First-principles data

crystal  symmetry  case  functional  remark  result
TlPbBr3  Cmcm  -  LDA  -  effective mass of electrons 0.40 m₀
CsRbSn2O3  R-3m  P substituting for O, 1 in 12  HSE06  doubtful  cell spin magnetic moment 1 Bohr magnetons
Hf4NbC2N3  I4mm  -  PBEsol  -  lowest zone-centre optic mode frequency (negative when imaginary) 89.37 cm^-1
Ca3Mg2Au3  P6_3/mcm  neutral gold vacancy, 32-atom simulation cell  r2SCAN+SOC  -  DOS near EF (about ±0.4 eV) 0.506 states/eV per atom